Simulation summary

compound; symmetry; method; remark; formation energy [eV per atom]; measured
orthorhombic Sn₉Ge₃O₁₆; C222; WC; doubtful: it includes the strain energy of another functional's geometry; -1.43; -
orthorhombic intermetallic MnFePtPd; Pmmm; DFT-PBE; doubtful: it includes the strain energy of another functional's geometry; -0.19; -
trigonal Sn₄SiGe₃; P3m1; DFT-PBE; -; 0.06; -
hexagonal praseodymium manganese carbide PrMn₃C₂; P6/mmm; DFT-PBE; doubtful; -0.25; -
monoclinic AlGa₃N₂Sb₂; Cm; DFT-PBE; doubtful: it includes the strain energy of another functional's geometry; -0.11; -
hexagonal yttrium telluride YTe; P6₃/mmc; DFT-PBE; -; -1.34; -
rock salt AlSb; -; DFT-PBEsol; -; 0.03; AlSb (cubic, F-43m): formation enthalpy -50.2 kJ/mol (298 K)
hexagonal indium gallium sulfide InGaS₂; P6̄m2; PBE+D3(BJ); -; -0.64; -